First-principles data

amorphous HfO2 with 6.7 OH per nm², surface Hf atom (bonded to 6 O and H; 3.3 Å below the adsorbate-free surface's top heavy atom) beside intact adsorbed SiH3(NiPr2), coverage 0.84 per nm² | r2SCAN+rVV10 (remark: one small patch, and a learned potential made the glass) | shortest bond length Hf-O: 1.97 Å | longest bond length Hf-O: 2.24 Å | bond length Hf-H: 2.35 Å